Formula, Method, Remark, Result
one Mg atom on free-standing pristine monolayer h-BN, RPBE on r2SCAN+rVV10 geometries, not checked against measurements, energy barrier for passing through the monolayer from the landing site 6.69 eV
single Na atom on unsupported 1H-phase MoSe₂ monolayer with one substitutional O at an upper-face Se site, rev-vdW-DF2 on r2SCAN+rVV10 geometries, not checked against measurements, "penetration barrier from above, relative to the landing site 5.36 eV; bottom-to-top penetration barrier (Eb) from the as-landed adsorbed state 4.87 eV"
one Sr atom on free-standing graphene with a V1 defect (single C vacancy), HSE06+rVV10 on r2SCAN+rVV10 geometries, not checked against measurements, energy barrier for passing through the monolayer from the landing site 7.68 eV
"Ni adatom on freestanding pristine 1H-MoS₂ monolayer, biaxially stretched by 4%", rev-vdW-DF2 on r2SCAN+rVV10 geometries, not checked against measurements, energy barrier for passing through the monolayer from the landing site 2.04 eV
In adatom on suspended graphene with a double vacancy in which 4 of the edge carbons are substituted by O, rev-vdW-DF2 on r2SCAN+rVV10 geometries, not checked against measurements, energy barrier for passing through the monolayer from the landing site 2.98 eV
single Fe atom on freestanding 1H-MoSe₂ monolayer with two adjacent Se column vacancies (four Se atoms missing), rev-vdW-DF2 on r2SCAN+rVV10 geometries, not checked against measurements; leaving the opening costs more, energy barrier for passing through the monolayer from the landing site 0.43 eV; penetration barrier through the sheet from the most stable site 0.50 eV
one Nb atom on free-standing graphene with a V1 defect (single C vacancy), RPBE on r2SCAN+rVV10 geometries, not checked against measurements; leaving the opening costs more, energy barrier for passing through the monolayer from the landing site 4.05 eV
single Au adatom on free-standing monolayer h-BN containing a B monovacancy with its 3 edge atoms substituted by O, r2SCAN+rVV10, not checked against measurements, energy barrier for passing through the monolayer from the landing site 3.22 eV
isolated Sn adatom on free-standing graphene containing a Stone-Wales defect, RPBE on r2SCAN+rVV10 geometries, not checked against measurements, energy barrier for passing through the monolayer from the landing site 6.55 eV
single K adatom on a free-standing pristine 1H-WS₂ monolayer, r2SCAN+rVV10, not checked against measurements, energy barrier for passing through the monolayer from the landing site 11.66 eV
single Fe atom on a suspended 1T-PtSe₂ monolayer containing a single Pt vacancy, r2SCAN+rVV10, not checked against measurements; may not be converged; the atom pulls one of the sheet's from its place; leaving the opening costs more, "penetration barrier from above, relative to the landing site 4.22 eV; bottom-to-top penetration barrier (Eb) from the as-landed adsorbed state 0.78 eV"
one antimony atom on free-standing graphene with a single carbon vacancy whose 3 rim atoms are replaced by nitrogen, rev-vdW-DF2 on r2SCAN+rVV10 geometries, not checked against measurements; assumes that the spin changes freely, energy barrier for passing through the monolayer from the landing site 4.53 eV
one Ca atom on defect-free freestanding single-layer 1T-PtSe₂, RPBE on r2SCAN+rVV10 geometries, not checked against measurements; may not be converged, energy barrier for passing through the monolayer from the landing site 1.88 eV
"lone silver (Ag) atom on free-standing monolayer h-BN with an isolated B vacancy, lattice stretched 6% in both in-plane directions", RPBE on r2SCAN+rVV10 geometries, not checked against measurements; leaving the opening costs more, energy barrier for passing through the monolayer from the landing site 0.85 eV
In adatom on free-standing h-BN monolayer containing a four-atom nanopore (one N and its three nearest neighbours) with O in place of its 6 rim atoms, rev-vdW-DF2 on r2SCAN+rVV10 geometries, not checked against measurements, energy barrier for passing through the monolayer from the landing site 0.97 eV
"one Mo atom on free-standing pristine graphene, at 4% biaxial tension", rev-vdW-DF2 on r2SCAN+rVV10 geometries, not checked against measurements; assumes that the spin changes freely, energy barrier for passing through the monolayer from the landing site 4.26 eV